Computed values

With HSE06, we obtain for Mg on Hf's site next to Sn on Hf's site in monoclinic HfO2 (P21/c) (charge -1, spin 1/2, about C1 symmetry, nucleus: O with 2 Hf at 1.98 to 2.01 Å and 1 Mg at 2.13 Å, 2.73 Å from the atom with the most spin) (remark: this charge is never the stable one) a net p spin on the atom (in its PAW sphere) of 0.028 electrons. With r²SCAN, we obtain for Mg,Ta co-doped antipolar orthorhombic Pbca Hf₀.₅Zr₀.₅O₂ with 6.25% Mg and 12.5% Ta on the cation sites (fully relaxed Hf₁₃Zr₁₃Ta₄Mg₂O₆₄ supercell, one special quasi-random structure) (remark: not checked against measurements) a theoretical band gap (counting any defect levels) of 3.76 eV. Calculations on the gas-phase dissociation PdCp(NH2) → PdCp + NH2 with CCSD(T)//ωB97X-D3(BJ) (remark: not checked against measurements; some of this molecule's thresholds have a large triples correction; a structure keeps a stray imaginary mode) yield a bond dissociation energy at 0 K of 2.49 eV. Calculations on an O atom (bonded to 1 Ga and 3 Zn; 3.93 Å from the defect) at interstitial H (charge +1; as a hydroxyl; nearest metals Zn at 2.3 Å, Zn at 2.5 Å, Zn at 2.5 Å, Zn at 2.6 Å and Zn at 2.7 Å) in non-crystalline Ga-Zn oxide of metal composition Ga:Zn = 1:5 with HSE06 on r2SCAN geometries (remark: such values missed their lab check; a learned potential made the glass) yield a quadrupole coupling C_Q of ¹⁷O of 3.45 MHz. With DD-r2SCAN, we obtain for a H–Zn defect pair (Hᵢ–Zn_Cu) in cuprite red copper oxide (energetically preferred configuration in each charge state) (remark: not checked against measurements) a relaxation volume (charge 0) of 4.1 Å³, a slope of the formation energy with tensile biaxial strain in the (001) plane (charge 0, minimum over orientations) of -30 meV/%, a slope of the formation energy with tensile biaxial strain in the (001) plane (charge 0, maximum over orientations) of 37 meV/%, a slope of the formation energy with tensile strain under uniaxial stress along [110] (charge 0, minimum over orientations) of -10 meV/% and a slope of the formation energy with tensile strain under uniaxial stress along [110] (charge 0, maximum over orientations) of 15 meV/%. Calculations on an In atom (with a share of the trapped electrons; neighbours O at 2.09, 2.11 and 2.25 Å; nearest metal Zn at 2.56 Å; 2.18 Å from the defect) at an O vacancy holding one H (charge -1; as H on metal; the missing O was bonded to 2 In, 1 Ga and 1 Zn; nearest metals Ga at 2.1 Å, In at 2.2 Å, Zn at 2.2 Å, In at 2.4 Å and Zn at 3.2 Å) in a-In–Ga–Zn–O with cation ratio In:Ga:Zn = 1:3:2 with r²SCAN (remark: a learned potential made the glass; it may ionize in a larger cell; metals trap two of the electrons, and in HSE06 such forms are almost never as stable as charge +1) yield a gain of s electrons in the atom's sphere (relative to the same atom without the defect) of 0.23. Calculations on the reaction Si-Si + HBr → Si-Br + H-Si of one molecule with one Si-Si bond in Si₄₀O₇₀ model of amorphous SiOₓ with x = 1.75 (at one 2.3 Å bond picked for a low product, with the attacked Si bonded to 3 O and 1 Si, and the leaving Si to 3 O and 1 Si at angles of 110°, 110° and 111° to the bond, before the molecule comes) with r2SCAN+rVV10 (remark: the glass is a bond-switching model) yield a Bader charge of the attacked Si of 2.63 e and a Bader charge of the leaving Si of 2.29 e. Calculations on an O vacancy with added N near the interface of amorphous SiO2 on amorphous InGaZnO4 (6.3 Å into the amorphous InGaZnO4 from interface 2) with HISS (remark: one site in one model; the glass itself may hold the carrier; includes a wider rearrangement of the stack; an unsure charge correction; the same calculation in HSE06 missed its lab check) yield a transition level above valence band of amorphous InGaZnO4 (+3/+2) of 2.75 eV. Calculations on an Y–F defect pair (Y_Hf–F_O) in ordered Hf₀.₅Zr₀.₅O₂ (#7) (polar orthorhombic phase, Hf and Zr in alternate (001) planes, charge +1, spin 1/2, on the O site with 2 Hf and 1 Zr at a mean 2.11 Å, about C1 symmetry, nucleus: O with 2 Zr at 2.09 to 2.16 Å and 1 Hf at 2.16 Å, 2.73 Å from the atom with the most spin) with r2SCAN on HSE06 geometries (remark: a lower, rearranged state exists; in a test radical the isotropic part was over 25% off the all-electron value) yield an isotropic ¹⁷O hyperfine coupling a of -9.18 MHz and an axial ¹⁷O hyperfine coupling b (A∥ = a + 2b) of -8.55 MHz. Calculations on random substitution of cobalt by fluorine in cobalt disilicide (CoSi₂) (#225) (9% of Co sites, equivalent to 2.9 per 100 total lattice sites, no thermal vibrations, isotropic average) with r2SCAN + Kubo-Greenwood on PBEsol geometries (remark: many defects may have changed form on relaxing; not fully relaxed) yield a residual resistivity of 74.0 μΩ cm and a residual resistivity per defect concentration of 26 μΩ cm per % of sites. With HSE06, we obtain for a near-interface V_Ga at Al₂O₃/In₀.₅Ga₀.₅As(110) (d = 1.0 Å from interface 1 on the In₀.₅Ga₀.₅As side, upper In₀.₅Ga₀.₅As (110) face contacting Al₂O₃, 3×As + 1×O coordination) (remark: one site in one model; one charge is only metastable; the defect moves or rebonds away from this site; includes a wider rearrangement of the stack; not converged with the cell's size; this method missed its lab check; includes rebonding) a vertical level above valence band of In0.5Ga0.5As (charge +2 to +1) of 0.49 eV, a relaxation energy after the vertical transition (charge +2 to +1) of 0.78 eV and a mass-weighted displacement ΔQ between the charge states (+2/+1) of 10.0 amu^½ Å. Calculations on C on Al's site next to La on Al's site in alpha-Al2O3 (R-3c) (charge -2, spin 1/2, about C1 symmetry, nucleus: Al with 3 O at 1.80 to 1.88 Å and 1 C at 2.11 Å, 2.11 Å from the atom with the most spin) with r2SCAN on HSE06 geometries (remark: the isotropic part lacks core polarization) yield an isotropic ²⁷Al hyperfine coupling a of 22.7 MHz and an axial ²⁷Al hyperfine coupling b (A∥ = a + 2b) of 3.46 MHz. Calculations on AlN in the NaCl (B1) structure containing 12.5% gallium and 12.5% lutetium on the metal sites (fully relaxed Al₃₆Ga₆Lu₆N₄₈ supercell, one special quasi-random structure) with PBEsol (remark: not checked against measurements) yield a lattice constant a of 4.179 Å. With rev-vdW-DF2, we obtain for gaseous Mn(C5H4I)(CO)3 (C5H4I has SMILES Ic1cc[cH-]c1) (from the crystalline phase in P212121 with Z_prim = 4) a dipole moment of 3.98 D, a lowest harmonic wavenumber of 8 cm-1 and a mean Mn-C bond length of 2.007 Å. Calculations on a single Ni adatom on monolayer MoTe₂ with PBEsol (remark: the same calculation in r2SCAN+rVV10 missed its lab check on metal adatoms; the adatom is metastable, as it's lower once it enters or rearranges the surface) yield an adsorption energy from the free atom (negative if bound) of -3.671 eV. Calculations on the step Ru(acac)2(CO)₂* → Ru(CH₃C(O)CHC(CH₂)O)(acac)(CO)₂* + H* on the (0001) face of ruthenium precovered by 12.6 Si atoms per nm² (1.59 nm² cell, acac: acetylacetonate) with harmonic transition-state theory on rev-vdW-DF2 (remark: this method missed its lab check on clean surfaces' barriers; the layer has a lower arrangement that the search missed; the search may have missed a lower arrangement of the layer; DFT didn't follow the whole path; may be too fast, as any rise to the separated fragments isn't counted) yield a log10 of the reaction probability per collision from the gas (300 °C) of -5.2.